DFT results

## ordered SnSe₀.₅S₁.₅ (#164), nanosheet, 1 layer
PBE0@PBE results
calculated minimum direct band gap: 2.688 eV

## AlB₂P₃(112̄0) surface (#156), 6.8 Å film
RPBE results
electron affinity χ: 4.4 eV

## wurtzite GaAs(112̄0) surface (#186), 10.0 Å film
MACE-MPA-0 (machine-learned potential) results
γ_surf: 0.5 J/m2
measured: GaAs (zinc-blende, F-43m): surface energy 0.86 J/m² ((110) face)

## CaF2-type PtAl₂(1 1 0) surface, 8.4 Å film
DFT (PBEsol) results
density of states N(E) averaged over approximately EF ± 0.2 eV: 0.398 states/eV per atom

## InBNP(112̄0) surface (#160), 8.5 Å film
DFT (PBE) results
electron affinity χ: 4.6 eV

## GaSb(0 0 1) surface (#205), 7.5 Å film
DFT (PBE) results
calculated band gap: 0.4 eV
measured: bulk GaSb (sphalerite, F-43m): band gap 0.7 eV

## CdZn3Se2STe (Cmm2)
PET-OMat-S (machine-learned potential) results
B0: 51 GPa

## YRe₂ (#194)
DFT (PBE) results
cell length a: 5.419 Å
unit-cell parameter c: 8.829 Å
crystal density: 13.65 g/cm³
mean nearest-neighbour (NN) spacing: 2.826 Å
shortest nearest-neighbor distance: 2.640 Å
measured: a = 5.396, c = 8.819 Å (MgZn2 type (C14))

## Co₃Ni₃Cd₂N₂ (#47)
revPBE results
remark: doubtful: it includes the strain energy of another functional's geometry
E_form: 0.0 eV/atom

## TiMoS₂Se₂ (#156), neutral titanium antisite on the molybdenum site, 24-atom cell
GFN1-xTB (tight binding) results
remark: doubtful: it relaxed to a cell whose proportions differ from the given one's by over 8%
density of states N(E) averaged over approximately EF ± 0.4 eV: 0.757 states/eV per atom

## Ru₉Hg₃B₂C (#164)
MS2 results
magnetization M: 0.4 μ_B/atom

## LiNiOS(112̄0) surface (#156), 7.5 Å film
BLYP results
WF: 3.4 eV

## BiSb3Se2Te4 (Cm)
MACE-MPA-0+D3(BJ) (machine-learned potential) results
remark: without LO-TO splitting
highest phonon wavenumber at q = 0 (without LO–TO splitting): 179 cm^-1

## ordered NbSe₁.₅S₀.₅, nanosheet
DFT (PBEsol) results
remark: doubtful: the cell and its end members may not have kept one structure
enthalpy of mixing from the two-dimensional end members NbS₂ and NbSe₂ of the same structure type: -4.752 meV/atom

## NaCl-type SnSe
PBE+D2 results
calculated band gap: 0.0 eV
measured: SnSe (orthorhombic distorted rocksalt): band gap 0.9 eV

## L12 Fe₃Pt (#221)
PBEsol+U results
density of states N(E) averaged over approximately EF ± 0.4 eV: 0.820 states/eV per atom
spin polarization ratio near the Fermi energy: -77.71 %
maximum site-projected spin moment: 3.205 μ_B
measured: ordered moment 2.7 μB (ordered fcc, for Fe)

## Pt2Ni (P-3m1), (0001) surface, 6.5 Å film
DFT (PBEsol) results
spin polarization ratio near the Fermi energy: -72.74 %
maximum site-projected spin moment: 1.040 μ_B

## NiCu5 (C2/m), (010) surface, 3.8 Å film
SevenNet-0 (machine-learned potential) results
γ_surf: 1.6 J/m2

## ordered LuAl₀.₇₅Ga₀.₂₅O₃ (#146)
MS2 results
remark: doubtful: it includes the strain energy of another functional's geometry
formation energy referenced to the R32 phases of LuAlO₃ and LuGaO₃: -0.641 meV/atom

## WTaTe₄ (#187), substitutional antimony on the tungsten site, 1 in 4
rev-vdW-DF2 results
cell length a: 3.696 Å
unit-cell parameter c: 13.71 Å
mean dopant-site bond length (CN = 6): 2.963 Å
lattice volume change on a per-atom basis: 3.124 %

## VSnS₄ (#10), nanosheet, 1 layer
PBE+D3(BJ) results
magnetization M: 0.1 μ_B/atom

## GeSb2STe3, neutral Sb-on-S antisite in a sheet, 28-atom cell
revTPSS results
calculated largest energy gap near the Fermi level: 0.276 eV
calculated highest occupied to lowest unoccupied eigenvalue gap: 0.000 eV

## ordered Sc₀.₇₅Al₀.₂₅N (#12)
DFT (PBEsol) results
volume: 10 A^3/atom

## Sc₂Co(1 0 1) surface (#140), 4.2 Å film
DFT (PBE) results
WF: 3.2 eV